Calculations on Pd_Al in w-AlN (neutral defect with 3 unpaired electrons, concentration 1 × 10²⁰ cm⁻³, directionally averaged) with r2SCAN + T-matrix and Boltzmann transport (remark: this method missed its lab check; leaves out scattering by the defect's spin or reorientation) yield a lattice thermal conductivity κ_L at 200 K of 179 W/m·K, a lattice thermal conductivity κ_L at 400 K of 107 W/m·K and a lattice thermal conductivity κ_L at 600 K of 77.5 W/m·K.

Calculations on an O atom (in Cl2HHfO; bonded to H and Hf; accepting an H bond from O) of the adsorbed product of the step O-HfCl3* + H2O → O-HfCl2(OH)* + HCl (earlier: HfCl4 binds at O-H and loses Cl as HCl) on hydroxylated α-Al2O3(0001) (15.3 bridging OH/nm²) (surface coverage 0.73 nm⁻²) with PBEsol ΔSCF on r2SCAN+rVV10 geometries (remark: its lab check passed, but had no case like this; the product may have lower forms) yield an O 1s binding energy (referenced to the vacuum level of the adsorbate-free surface, calibrated to one measured line) of 535.83 eV and an O 1s binding energy shift relative to the substrate peak of 1.49 eV.

With LAK on r2SCAN geometries, we obtain for an O atom (bonded to 1 In, 1 Ga and 1 Zn; to 2 In, 1 Ga and 1 Zn without the defect; 2.34 Å from the defect) at an O vacancy (charge +2; the missing O was bonded to 1 In, 1 Ga and 2 Zn; nearest metals Zn at 2.2 Å, Zn at 2.4 Å, In at 2.4 Å, Ga at 3.0 Å and In at 3.6 Å) in amorphous InGaZnO4 (remark: such values missed their lab check; a learned potential made the glass; includes a lasting rearrangement of the glass) a ¹⁷O NMR quadrupolar coupling parameter C_Q of 5.67 MHz.

Calculations on the gas-phase ligand exchange Cu(acac)2 + SiH2Cl2 → Cu(acac)Cl + SiH2ClOC(CH3)(CHC(CH3)(O)) (acac: acetylacetonate) with ωB97M-V//ωB97X-D3(BJ) (remark: not checked against measurements) yield an enthalpy of the doublet transition state relative to the separated reactants at 298 K of 46.1 kJ mol⁻¹.

Calculations on a Si dangling bond (backed by two C and one N) near the interface of nitrided SiO2 on 4H-SiC(11-20) (0.6 Å into the 4H-SiC from interface 1, total charge 0, reaction: Si-F + H2O → Si-OH + HF) with HISS (remark: one path at one site in one model; an end point may not be fully relaxed; more than one step, with one saddle converged; not checked against measurements) yield an E(TS) w.r.t. isolated passivated site (q = 0) + gas-phase H2O of 1.73 eV.

With transition-state theory on rev-vdW-DF2//r2SCAN+rVV10, we obtain for the reaction O-H* + Hf(MeCp)2Me2 → O-Hf(MeCp)2Me* + CH4 (Hf(MeCp)2Me2 = dimethylbis(methylcyclopentadienyl)hafnium) at a full inhibitor layer of (dimethylamino)trimethylsilane (bound by SiMe3(NMe2) + H* → SiC3H9* + C2H7N; 2.8 per nm²), less one molecule per cell, on amorphous SiO2 with 4.1 OH per nm² (1.45 nm² cell, gas at 10 Pa) (remark: not checked against measurements; one patch of a glass that a learned potential made; the slab has a lower form; with estimated vibrations) an activation energy for reaction out of the adsorbed state from the Arrhenius equation at 250 °C of 1.13 eV, a log10(k/s⁻¹) from the adsorbed state at 250 °C of 1.4, a lg(k_rev/s⁻¹), T = 250 °C of -4.9 and a log10 of the reactive uptake coefficient at 250 °C of -10.4.

With HSE06 ΔSCF, we obtain for an O atom (bonded to 3 Al at 1.82 to 1.95 Å; 5.2 Å from the defect's centre; 3.3 Å into the amorphous Al2O3 from the interface at the Ga face (0001) of Al0.25Ga0.75N) at an O vacancy (charge +2; 4.8 Å into the amorphous Al2O3 from the interface at the Ga face (0001) of Al0.25Ga0.75N) in a stack of Al2O3 on Al0.25Ga0.75N(0001) (remark: atoms' shifts narrowly missed their lab check; one small model of the interface; the glass has partly ordered; includes a wider rearrangement of the stack) an O 1s CLS vs. the same atom with the defect absent of 1.24 eV.

Calculations on an F atom (bonded to C, and to Mo of the surface; F-C 1.54 Å, F-surface Mo 2.28 Å) of intact adsorbed hexafluorobutadiene on clean Mo(110) (surface coverage 0.89 nm⁻²) with RPBE ΔSCF on r2SCAN+rVV10 geometries (remark: its lab check passed, but had no case like this; at best metastable, as a reacted form is lower) yield a binding energy of the F 1s photoemission line (zero at the Fermi level, calibrated using one measured line) of 684.75 eV.

Calculations on the interface between bcc Mo(110) and fcc Cu(111) containing 28.4 oxygen atoms per square nanometer (sequence from the lowest layer up, 11:14 near-coincidence of surface cells, strains within 1.7%, 4° rotation between one crystal's close-packed rows and the next's) with r²SCAN (remark: an idealized interface) yield an average QTAIM (Bader) charge of the interlayer O atoms of -1.09 e, a minimum O-Cu internuclear distance of 1.97 Å and a minimum O-Mo internuclear distance of 1.72 Å.

With ωB97M-V/SMD//B3LYP-D4, we obtain for the SiH2(NH2)–NHSiH3 + HF reaction in water (Si–N cleavage, cluster model of H-rich nitride or polysilazane) (3 additional explicit water molecules, 1 M etchant, associative mechanism) (remark: this method missed its lab check) an electronic energy of the reactant complex relative to the isolated reactants of -49.9 kJ mol⁻¹, an electronic energy of the Si–F bond-forming first transition state with respect to the separated reactants of -45.6 kJ mol⁻¹, a relative electronic energy of the first intermediate (adduct, separated reactants = 0) of -111.7 kJ mol⁻¹, an electronic energy of the second transition state relative to the separated reactants (Si-O forms and 2 H transfers) of -40.6 kJ/mol, an electronic energy of the addition intermediate Int2 relative to the separated-reactant asymptote of -118.0 kJ mol⁻¹ and a third-step (Si–N bond scission) transition-state electronic energy relative to the reactants at infinite separation of -109.2 kJ mol⁻¹.

With HSE06 on r2SCAN+rVV10 geometries, we obtain for Pca2₁ ZrO2 with 3.12% Mg on cation sites, compensated by vacancies on 1.56% of O sites ((001) layer under equibiaxial strain of -1%, one Zr31MgO63 special quasi-random cell, domain-wall-free switching through Pbcm with oxygen displaced across the cation layers) a theoretical energy gap (at the transition state) of 4.94 eV.

With GGA-PBEsol, we obtain for w-GaN:Sc with Sc at 41.7% of cation sites, filling adjacent (0001) cation layers successively (homogeneous ferroelectric switching via the layered hexagonal (h-BN-like) state, Ga28Sc20N48 supercell, zero external stress) (remark: not checked against measurements) a transition-state energy for polarization switching, relative to the initial polar state of 138.5 meV per formula unit and a relative energy of the reversed state (initial state = 0, dopants not redistributed) of -1.5 meV per formula unit.

With PBE0-D3(BJ)//ωB97X-D3(BJ), we obtain for the gas-phase dissociative ionization e⁻ + CrO2H(OiPr) → Cr(O)H(OiPr) + O⁺ + 2 e⁻ (remark: not checked against measurements; the double hybrid and the other functionals disagree) a thermochemical threshold at 0 K of 18.19 eV.

With GGA-PBEsol, we obtain for the band of the rock of CH3 bonded to C (the lower in wavenumber of 2 such; 2 modes per cell) at the reacting site after the step N-H* + Hf(MeCp)2Me(OMe) → N-Hf(MeCp)2(OMe)* + CH4 on β-Si3N4(0001) covered with NH2 (6.0 nm⁻²) and NH (6.0 nm⁻²) (1.5 nm² supercell) (remark: such values missed their lab check in r2SCAN+rVV10; the product may have lower forms) an intensity-weighted ⟨ν̃_harm⟩ of 949 cm^-1.

Calculations on the F-loss channel forming TaF(NH2)⁻ in DEA to gaseous TaF2(NH2) with PBE0-D3(BJ)//ωB97X-D3(BJ) (remark: not checked against measurements; a ground state's spin is unsure) yield a thermochemical threshold at 0 K of 5.74 eV.

With r²SCAN, we obtain for w-GaN:Sc with Sc at 33.3% of cation sites, filling adjacent (0001) cation layers successively (Ga32Sc16N48 cell at its equilibrium lattice parameters) (remark: the same calculation in r2SCAN+rVV10 missed its lab check) an ε∞ (E ⊥ c) of 5.83 and an ion-clamped dielectric constant parallel to c of 5.80.

With LAK on r2SCAN geometries, we obtain for an O atom (bonded to 4 Zn at 1.98 to 2.08 Å) in amorphous gallium-zinc oxide (1:5 Ga:Zn) (defect-free, melt-quenched sample 2) (remark: such values missed their lab check; a learned potential made the glass) a ¹⁷O NMR quadrupolar coupling parameter C_Q of -2.77 MHz.

With ωB97M-V//ωB97X-D3(BJ), we obtain for the gas-phase dissociative ionization e⁻ + MoOCl(OiPr) → MoO(OiPr)⁺ + Cl + 2 e⁻ (remark: not checked against measurements) a thermochemical threshold at 0 K of 11.82 eV.

With DD-r2SCAN, we obtain for the C_O–H_i pair in ferroelectric orthorhombic HfO2 (lowest-energy structure taken separately for each charge) (remark: not checked against measurements) a relaxation volume in charge state -3 with the Fermi level at the valence band maximum of 12.3 Å³, a relaxation volume in charge state -3 with the Fermi level at the conduction band minimum of 6.8 Å³, a gradient of formation energy against tensile biaxial strain, (001) plane, charge -3, p-type limit (E_F at VBM) of -157 meV/% and a slope of defect formation energy vs. tensile strain, uniaxial stress along [100], charge -3, Fermi level at the valence band edge of 20 meV/%.

With HSE06, we obtain for a-In2O3 with interstitial H (180-atom supercell, sample 1) (remark: a learned potential made the glass; not checked against measurements; the RPA puts such levels lower in energy) an E_CBM − ε(+1/-1) for the lowest-energy site at each q (hydride only at q = -1) of -1.48 eV and a depth of the thermodynamic transition level ε(+1/-1) below the CBM, using the most stable site for each charge of -1.05 eV.

With HSE06, we obtain for oxygen vacancy near the a-HfO2/a-SiO2 interface (2.7 Å from interface 1 in a-HfO2, coordinated by 3 Hf) (remark: one site in one model; not converged with the cell's size; this method missed its lab check) a Fermi level above the amorphous HfO2 VBM at which charge states +1 and 0 have equal formation energy of 4.37 eV, an E_C − E_t (+1/0, a-HfO2) of 1.18 eV, a Fermi level above the amorphous SiO2 VBM at which charge states +1 and 0 have equal formation energy of 5.16 eV and an E_C − E_t (+1/0, a-SiO2) of 2.31 eV.

Calculations on an inhibitor layer of butanethiol (bound by BuSH + OH* → C4H9S* + H2O) on hydroxylated wurtzite ZnO(0001) (5.6 bridging OH/nm²) (1.44 nm² surface unit cell) with optB88-vdW//r2SCAN+rVV10 (remark: r2SCAN+rVV10 missed its lab check on layers' densities and losses) yield a reaction energy per added molecule from 4.2 to 4.9 per nm² of -1.21 eV and a reaction energy per added molecule from 4.9 to 5.5 per nm² of -1.02 eV.

With ωB97M-V//ωB97X-D3(BJ), we obtain for the gas-phase dissociation Pd(acac)2⁺ → Pd(acac) + acac⁺ (rearranged) (acac: acetylacetonato) (remark: not checked against measurements) a dissociation energy D_0 of 3.77 eV.

With HISS, we obtain for oxygen vacancy near the a-Al2O3/a-In3GaZn2O8 interface (2.8 Å from interface 2 in a-In3GaZn2O8, coordinated by 1 Ga, 1 In and 1 Zn, E_F at the a-In3GaZn2O8 VBM, chemical potential referenced to O2 molecules) (remark: one site in one model; includes a wider rearrangement of the stack; not checked against measurements) a ΔH_f (q = 0) of 3.68 eV.

Calculations on an O atom (bonded to 2 In and 2 Zn; 3.11 Å from the defect) at interstitial H (charge -1; as H on metal; nearest metals Ga at 1.6 Å, Zn at 2.4 Å, In at 2.7 Å, In at 3.3 Å and In at 3.3 Å) in amorphous InGaZnO_x (In/Ga/Zn molar ratio 2/1/1) with HSE06 on r2SCAN geometries (remark: such values missed their lab check; a learned potential made the glass; usually not the lowest form at this charge; the sign means little, as η is near 1) yield a ¹⁷O NMR quadrupolar coupling parameter C_Q of -2.02 MHz.

Calculations on an isolated neutral Ru–Ag atom pair (lowest state found, E(AB) − E(A) − E(B)) with scalar-relativistic Hartree-Fock (remark: not checked against measurements) yield a potential energy of interaction with the atoms 0.35 Å apart of 8253.5 eV, a potential energy of interaction with the atoms 0.4 Å apart of 5652.8 eV, a potential energy of interaction with the atoms 0.45 Å apart of 4031.1 eV, a potential energy of interaction with the atoms 0.5 Å apart of 2976.3 eV, a potential energy of interaction with the atoms 0.6 Å apart of 1703.6 eV and a potential energy of interaction with the atoms 0.7 Å apart of 987.2 eV.

With CCSD(T)//PBE0-D3(BJ), we obtain for the gas-phase reaction SiH3OCH(CH2N(CH3)2)(CH3) → SiHOCH(CH2N(CH3)2)(CH3) + H2 (remark: not checked against measurements) a 298 K enthalpy of reaction of 115.1 kJ mol⁻¹.

Calculations on La diffusion by exchange with a vacancy in cubic Ir (Fm-3m, no. 225) (substituting for Ir, as a complex with a vacant Ir site) with r²SCAN (remark: not checked against measurements) yield a migration energy for three-dimensional diffusion of 2.59 eV and a highest saddle-point energy for solute jumps, relative to the most stable solute–vacancy pair of 2.59 eV.

Calculations on the band of the bend of GeH bonded to Ge and two Si (4 modes per cell) on Si0.5Ge0.5(100), with OH on each dimer's Si and H on its Ge, on alternate sides of the row (1.2 nm² supercell) with r2SCAN+rVV10 (remark: not checked against measurements; this method's intensities are noisy on Si and Ge, and weak ones by twofold or more; one random arrangement of the alloy) yield an infrared intensity per cell for polarization perpendicular to the surface of 3.2 km/mol.

With r2SCAN-D4//ωB97X-D3(BJ), we obtain for the gas-phase dissociative ionization e⁻ + BMe(AsH3) → B(AsH3)⁺ + CH3 + 2 e⁻ (remark: not checked against measurements; a ground state's spin is unsure) a thermochemical threshold at 0 K of 10.49 eV.

With B3LYP-D4/C-PCM, we obtain for the first reaction intermediate formed when the OH⁻ ion cleaves the Ge-O bond of Ge(OH)F2-OGe(OH)3 (a model cluster for GeO2) in aqueous solution (3 further explicit waters, etchant at 1 mol/L, associative path; at this point: adduct) a Ge(central)–O(leaving) bond length of 1.796 Å.

With r2SCAN+rVV10, we obtain for P21/c-ZrO2 (0% biaxial strain relative to the polar phase's (111) plane, lowest-energy orientation for this phase) (remark: the monoclinic phase is strongly distorted) a mass density ρ of 5.747 g/cc and an ω_eff of the polar phonons of 290 cm^-1.